Computed values

Experimentally, SiO2 (amorphous) has a mean surface energy of 0.259 J/m² (296 K, heat of solution). At the SevenNet-l3i5 (machine-learned potential) level, the (001) facet of low cristobalite (silica) (5.3 Å film) shows a γ<sub>surf</sub> of 1.92 J/m2.